{"formula": "a-InGaZnO4 model prepared by cooling at 270 K/ps", "case": "O atom (bonded to 4 Zn; 3.07 Å from the defect) at interstitial H (charge -1; as H on metal; nearest metals Zn at 1.6 Å, Zn at 2.0 Å, In at 2.7 Å, Ga at 2.8 Å and Zn at 3.1 Å)", "xc": "LAK on r²SCAN geometries", "remark": "such values missed their lab check; a learned potential made the glass; usually not the lowest form at this charge; includes a lasting rearrangement of the glass", "¹⁷O quadrupolar coupling constant C_Q [MHz]": -2.48}